Computed values

- low-density non-crystalline InGaZnO4 (mass density 5.53 g/cm³), H atom (neighbours Zn at 1.66 Å (which has 3 O), Ga at 1.67 Å (3 O); nearest O at 2.80 and 2.83 Å) at an O vacancy holding one H (charge +1; as H on metal; the missing O was bonded to 1 Ga and 2 Zn; nearest metals Ga at 1.7 Å, Zn at 2.0 Å, Ga at 3.0 Å, Zn at 3.1 Å and Ga at 3.7 Å): LAK on r²SCAN geometries (remark: such values missed their lab check, which had only other elements; a learned potential made the glass) ²H quadrupolar coupling constant (C_Q) 0.079 MHz, ηQ 0.33